DFT results

vdW-DF-cx gives Al₂InN₄Sc [P4̄m2] a mh* (harmonic average over directions) of 1.039 mₑ.

PBEsol+DMFT predicts that COTi₄ [P2/m] has a largest paramagnetic-state d-shell local moment at long times of 0.141 μB, an instantaneous d-shell moment (maximum over sites) of 1.577 μB and an effective mass enhancement of 1.187.

PET-OMat-S+D3(BJ) (machine-learned potential) gives HgS₆Te₂Zn₇ [P3m1] (+3% biaxial strain parallel to (0001)) an E(ε) − E(0) of 13.79 meV per atom and an average in-plane normal stress (+ tensile, − compressive) of 3.168 GPa.

PBEsol predicts that zincblende InSb [F4̄3m] ([110] axis strained uniaxially by -1%) has an orientation-averaged phonon thermal conductivity at room temperature of 13.69 W/m-K and an average κL at room temperature (isotopically pure) of 13.78 W/m-K. In experiments on unstrained InSb (zincblende, F-43m), the thermal conductivity is 18 W/(m K) (298 K).

EAM (force field) predicts that Mg3Pd6Ag2Au [C2/m] (-0.8% biaxial strain in the (001) plane) (remark: doubtful: it relaxed to a cell whose proportions differ from the given one's by over 8%; without LO-TO splitting) has a highest phonon wavenumber at q = 0 (without LO–TO splitting) of 348 cm-1.

HSE06 gives ScZr3 [P4/mmm] a formation energy per atom of 0.07 eV per atom.

r2SCAN gives CuAlTe2 [R3m] a formation energy per atom of -0.35 eV per atom.

HSE06 predicts that BaCaCu₄Si₄ [Cmmm] has a near-Fermi-level density of states (DOS, window half-width ≈ 0.2 eV) of 0.310 states/eV per atom, a Hill-averaged shear modulus GH of 50.18 GPa, a polycrystalline Young's modulus (Hill) of 125.3 GPa, a Voigt-Reuss-Hill Poisson ratio ν_VRH of 0.249, a longitudinal sound speed in the polycrystalline material of 5.428 km/s and a S-wave velocity of the polycrystalline material of 3.140 km/s.